First-principles data

| compound | space group | method | remark | result |
|---|---|---|---|---|
| Cs2KAt3 | P-3m1, No. 164 | PET-MAD-S 1.6 (machine-learned potential) | doubtful: it relaxed to a cell whose proportions differ from the given one's by over 8% | second-order elastic constant C44 6.71 GPa; Poisson's ratio (Voigt–Reuss–Hill average) 0.339; polycrystalline longitudinal elastic wave velocity v_l 1.631 km s⁻¹; transverse sound velocity v_t of the polycrystalline aggregate 0.805 km s⁻¹; elastic Debye temperature θ_D 69.22 K |
| Mg2Zn3S4Se | I-4m2, No. 119 | MACE-MPA-0+D3(BJ) (machine-learned potential) | - | second-order elastic constant C44 27.30 GPa; Poisson's ratio (Voigt–Reuss–Hill average) 0.352; polycrystalline longitudinal elastic wave velocity v_l 5.217 km s⁻¹; transverse sound velocity v_t of the polycrystalline aggregate 2.493 km s⁻¹; elastic Debye temperature θ_D 300.9 K |
| Li2PbGeCl6 | R3, No. 146 | MACE-MPA-0 (machine-learned potential) | - | second-order elastic constant C44 6.15 GPa; Poisson's ratio (Voigt–Reuss–Hill average) 0.297; polycrystalline longitudinal elastic wave velocity v_l 2.586 km s⁻¹; transverse sound velocity v_t of the polycrystalline aggregate 1.390 km s⁻¹; elastic Debye temperature θ_D 157.3 K |
| NaGeP | P63mc, No. 186 | PET-OMAD-S (machine-learned potential) | - | second-order elastic constant C44 18.65 GPa; Poisson's ratio (Voigt–Reuss–Hill average) 0.237; polycrystalline longitudinal elastic wave velocity v_l 4.840 km s⁻¹; transverse sound velocity v_t of the polycrystalline aggregate 2.842 km s⁻¹; elastic Debye temperature θ_D 338.1 K |
| Ca2CuSi | Fm-3m, No. 225 | DFT-HSE06 | - | second-order elastic constant C44 42.39 GPa; Poisson's ratio (Voigt–Reuss–Hill average) 0.279; polycrystalline longitudinal elastic wave velocity v_l 5.027 km s⁻¹; transverse sound velocity v_t of the polycrystalline aggregate 2.784 km s⁻¹; elastic Debye temperature θ_D 325.9 K |
| Ti2WNi | Fm-3m, No. 225 | HSEsol+SOC | - | second-order elastic constant C44 83.42 GPa; Poisson's ratio (Voigt–Reuss–Hill average) 0.300; polycrystalline longitudinal elastic wave velocity v_l 5.680 km s⁻¹; transverse sound velocity v_t of the polycrystalline aggregate 3.037 km s⁻¹; elastic Debye temperature θ_D 418.0 K |
| SnPtGe | F-43m, No. 216 | SOGGA | - | second-order elastic constant C44 15.44 GPa; Poisson's ratio (Voigt–Reuss–Hill average) 0.427; polycrystalline longitudinal elastic wave velocity v_l 3.732 km s⁻¹; transverse sound velocity v_t of the polycrystalline aggregate 1.333 km s⁻¹; elastic Debye temperature θ_D 166.1 K |
| Au3Cd2 | I4/mmm, No. 139 | PET-OMAD-S (machine-learned potential) | doubtful: it relaxed to a cell whose proportions differ from the given one's by over 8% | second-order elastic constant C44 39.63 GPa; Poisson's ratio (Voigt–Reuss–Hill average) 0.426; polycrystalline longitudinal elastic wave velocity v_l 3.074 km s⁻¹; transverse sound velocity v_t of the polycrystalline aggregate 1.101 km s⁻¹; elastic Debye temperature θ_D 142.3 K |
| Ca2PdSn | P4/mmm, No. 123 | DFT-PBEsol | - | second-order elastic constant C44 32.30 GPa; direction-averaged ω_p 5.412 eV; ħω_p,ab 6.183 eV; free-carrier plasma energy in the c direction 3.377 eV; product of resistivity and electron mean free path, averaged over directions 15.73 10⁻¹⁶ Ω m²; in-plane ρλ product 12.21 10⁻¹⁶ Ω m² |
| Mg2Hg3SeTe4 | R3m, No. 160 | MACE-MPA-0 (machine-learned potential) | - | second-order elastic constant C44 10.57 GPa; Poisson's ratio (Voigt–Reuss–Hill average) 0.332; polycrystalline longitudinal elastic wave velocity v_l 2.988 km s⁻¹; transverse sound velocity v_t of the polycrystalline aggregate 1.497 km s⁻¹; elastic Debye temperature θ_D 153.0 K |
| MoCo2B2 | I4/mmm | PET-OMat-S (machine-learned potential) | - | second-order elastic constant C44 165.7 GPa; Poisson's ratio (Voigt–Reuss–Hill average) 0.268; polycrystalline longitudinal elastic wave velocity v_l 7.613 km s⁻¹; transverse sound velocity v_t of the polycrystalline aggregate 4.286 km s⁻¹; elastic Debye temperature θ_D 674.4 K |
| Ta3NbMo2C6 | P3m1, No. 156 | PET-OMAD-S (machine-learned potential) | - | second-order elastic constant C44 188.6 GPa; Poisson's ratio (Voigt–Reuss–Hill average) 0.290; polycrystalline longitudinal elastic wave velocity v_l 6.594 km s⁻¹; transverse sound velocity v_t of the polycrystalline aggregate 3.588 km s⁻¹; elastic Debye temperature θ_D 540.8 K |
| CuAg2In | I4/mmm, No. 139 | MACE-MPA-0 (machine-learned potential) | - | second-order elastic constant C44 27.96 GPa; Poisson's ratio (Voigt–Reuss–Hill average) 0.421 |
| KNaSn2Br6 | R3, No. 146 | PET-OMat-S (machine-learned potential) | - | second-order elastic constant C44 4.10 GPa; largest normal-mode wavenumber at the simulation cell's Brillouin-zone center 160.4 cm-1; Poisson's ratio (Voigt–Reuss–Hill average) 0.284; polycrystalline longitudinal elastic wave velocity v_l 1.758 km s⁻¹; transverse sound velocity v_t of the polycrystalline aggregate 0.966 km s⁻¹; elastic Debye temperature θ_D 95.82 K |
| NbCo3Si4 | R3, No. 146 | PET-OMat-S (machine-learned potential) | - | second-order elastic constant C44 57.37 GPa; Poisson's ratio (Voigt–Reuss–Hill average) 0.337; polycrystalline longitudinal elastic wave velocity v_l 6.222 km s⁻¹; transverse sound velocity v_t of the polycrystalline aggregate 3.082 km s⁻¹; elastic Debye temperature θ_D 442.5 K |
| ScCu5S | P4/mmm | SevenNet-l3i5 (machine-learned potential) | - | second-order elastic constant C44 19.76 GPa; Poisson's ratio (Voigt–Reuss–Hill average) 0.410 |